DFT results

Crystal; Case; Method; Remark; Result
extra O atom at an interstitial site near the amorphous Al2O3/amorphous InGaZnO4 interface; interface 2, 1.5 Å into a-InGaZnO4, bonds to 1 Al + 1 O (q = 0) and to 1 Al + 2 In (q = -2); r2SCAN; "one site in one model; a metastable level in HSE06; the glass itself may hold the carrier; not converged with the cell's size; the same calculation in HSE06 missed its lab check"; 0/-1 CTL referenced to the VBM of amorphous InGaZnO4 0.61 eV
near-interface C_O in an a-SiO2/a-InGaZnO4 stack; in the amorphous InGaZnO4, 5.4 Å away from interface 1; TASK; "one site in one model; a metastable level in HSE06; the glass itself may hold the carrier; includes a wider rearrangement of the stack; an unsure charge correction; the same calculation in HSE06 missed its lab check"; +3/+2 CTL referenced to the VBM of amorphous InGaZnO4 1.54 eV
near-interface C_O in an a-HfO2/a-InGaZnO4 stack; in the amorphous InGaZnO4, 6.1 Å away from interface 1; TASK; "one site in one model; the glass itself may hold the carrier; includes a wider rearrangement of the stack; an unsure charge correction; the same calculation in HSE06 missed its lab check"; +6/+4 CTL referenced to the VBM of amorphous InGaZnO4 2.46 eV